DFT results

| compound | space group | case | theory | result |
|---|---|---|---|---|
| ordered Mo<sub>0.75</sub>W<sub>0.25</sub>S<sub>2</sub> | P-6m2, no. 187 | - | optB88-vdW | energy of formation -1.2 eV/atom |
| Fe<sub>9</sub>Co<sub>5</sub>Ni<sub>2</sub> | P4/mmm, no. 123 | - | PET-OMat-S (machine-learned potential) | elastic constant C44 115.8 GPa; Poisson's ratio (Hill average) 0.339; longitudinal speed of sound in a polycrystal 5.513 km/s; transverse speed of sound in a polycrystal 2.723 km/s; elastic Debye temperature 403.1 K |
| ordered Ba<sub>0.5</sub>Sr<sub>0.5</sub>Hf<sub>0.5</sub>Ti<sub>0.5</sub>O<sub>3</sub> | Pmmm, no. 47 | - | AM05+U | mean electron mass 0.64 m_e |
| orthorhombic CsPbBr<sub>3</sub> | - | - | HSE06@PBE | theoretical smallest direct gap 3.750 eV |
| SrZn<sub>2</sub>Ge<sub>2</sub> | I4/mmm, no. 139 | uniaxially strained by -1% along [100] | r²SCAN | volume 20 Å³/atom |
| K<sub>2</sub>Li<sub>8</sub>NbVO<sub>10</sub> | P1, no. 1 | - | GGA-PBEsol | theoretical smallest direct gap 2.220 eV |
| ZrVH<sub>4</sub> | C2/m, no. 12 | at the lattice parameters of ZrTiH<sub>4</sub> | GGA-PBEsol | net moment 0.2 μB/atom |
| inverse perovskite LiSrH<sub>3</sub> | - | - | GW (G0W0 from PBE) | theoretical band gap 3.5 eV |